Calculated properties

monoclinic Zn16S17 (C2) / DFT-HSE06 / volume: 20.1 Å³ per atom
orthorhombic NbThN3 (Pnma) / DFT-HSE06 / volume: 12.9 Å³ per atom
hexagonal W3Ti2N6 (P63/mcm), spin-unpolarized / DFT-r2SCAN / volume: 10.2 Å³ per atom
monoclinic Cd3Cs2OS3 (C2) / r2SCANh / volume: 28.2 Å³ per atom
rhombohedral Na4Ga3Ge3O13H (R3c) / DFT-r2SCAN / volume: 15.0 Å³ per atom
trigonal Sn6Cu6Sc5Cs2 (P3m1) / r2SCAN+rVV10 / volume: 25.0 Å³ per atom
monoclinic Zr2Sc2N3 (C2/m) / DFT-r2SCAN / volume: 13.5 Å³ per atom
tetragonal MoNb10PdSr8Tl4O40 (P4/m) / r2SCANh / volume: 14.4 Å³ per atom